{"compound": "TaMoCN", "space_group": "P3m1, #156", "method": "DFT (PBEsol)", "density of states within about 0.2 eV of the Fermi level [states/eV per atom]": 0.259, "Drude plasma energy (mean over directions) [eV]": 3.432, "Drude plasma energy (in the basal plane) [eV]": 3.524, "Drude plasma energy (along c) [eV]": 3.240, "resistivity times mean free path, ρλ (mean over directions) [10⁻¹⁶ Ω m²]": 22.92, "resistivity times mean free path, ρλ (in the basal plane) [10⁻¹⁶ Ω m²]": 22.92}
{"compound": "PbMg₂N₂", "space_group": "P-3m1, #164", "method": "DFT (PBEsol)", "density [g/cm³]": 6.539, "mean distance to the nearest neighbour [Å]": 2.255, "lattice constant a [Å]": 3.590, "lattice constant c [Å]": 6.458, "mean distance from the Pb site to its 6 nearest neighbours [Å]": 2.814}